strontium magnesium phosphide SrMg2P2 (P-3m1, #164) by r2SCAN + SOC -> intrinsic Seebeck coefficient at 900 K with DOS scattering -589 μV K⁻¹
IrSbP (P21/c) by r2SCAN + SOC (remark: The undoped crystal's own electrons and holes change the coefficient by 10 μV/K or more up to 10¹⁸ per cm³ at 900 K, and the second set's often at heavier doping and lower temperature too. Those values hang on the gap, and on giving electrons and holes the same relaxation time. r2SCAN usually makes a gap too narrow. HSE06 gives these bands a gap of 1.39 eV) -> intrinsic Seebeck coefficient at 600 K with DOS scattering 727 μV K⁻¹, intrinsic Seebeck coefficient at 900 K with DOS scattering 468 μV K⁻¹
mercury arsenide HgAs2 (P-3m1, #164) by r2SCAN + SOC (remark: The undoped crystal's own electrons and holes change the coefficient by 10 μV/K or more up to 10¹⁸ per cm³ at 300 K, up to 10¹⁹ at 600 K and up to 10²⁰ at 900 K, and the second set's often at heavier doping and lower temperature too. Those values, of which some even have their sign reversed, hang on the gap, and on giving electrons and holes the same relaxation time. r2SCAN usually makes a gap too narrow. HSE06 gives these bands a gap of 0.26 eV) -> intrinsic Seebeck coefficient at 300 K with DOS scattering -106 μV K⁻¹, intrinsic Seebeck coefficient at 600 K with DOS scattering -63 μV K⁻¹, intrinsic Seebeck coefficient at 900 K with DOS scattering -38 μV K⁻¹
cuprous oxide (P21/m, #11) by r2SCAN + SOC (remark: The undoped crystal's own electrons and holes change the coefficient by 10 μV/K or more up to 10²⁰ per cm³ at 300 K, up to 10²⁰ at 600 K and up to 10²¹ at 900 K, and the second set's often at heavier doping and lower temperature too. Those values, of which some even have their sign reversed, hang on the overlap, and on giving electrons and holes the same relaxation time. r2SCAN can close a real gap. HSE06 gives these bands a gap of 0.35 eV) -> intrinsic Seebeck coefficient at 300 K with DOS scattering -77 μV K⁻¹, intrinsic Seebeck coefficient at 600 K with DOS scattering -83 μV K⁻¹, intrinsic Seebeck coefficient at 900 K with DOS scattering -68 μV K⁻¹